DFT results

When MoW2Se4Te2 [No. 156] ((0001) in-plane biaxial strain of +1.5%) is calculated with HSE06+D3, the CBM effective mass is 0.38 m0. We ran PBEsol on Sc6ZrSnO2 [Cm] and found that its bulk modulus B is 90 GPa. When Heusler FeCo2Ge [Fm-3m] (-3% biaxial strain in the (110) plane) is calculated with SevenNet-l3i5 (machine-learned potential), the ΔE vs. the undeformed cell is 16.11 meV/atom and the mean in-plane normal stress in the tension-positive convention is -8.049 GPa. We ran QSGW on cubic antiperovskite SnCa3O ((110) in-plane biaxial strain of +1.5%) and found that its calculated bandgap is 0.78 eV. We ran SOGGA on ZnNiFe2N [No. 123] and found that its total magnetic moment per atom is 0.75 μ_B/atom. When NbCo2 [C2/m] is calculated with PBEsol, the mean bond length between the Nb site and its 12 nearest neighbours is 2.623 Å. When Pt4Ti3 [No. 139] is calculated with r2SCAN, the elastic stiffness c33 is 307.6 GPa, the elastic stiffness c44 is 81.39 GPa and the VRH Poisson's ratio is 0.341. We ran LMBJ on BaSi7P10 [No. 1] and found that its hole conductivity effective mass (directional harmonic mean) is 1.327 m0.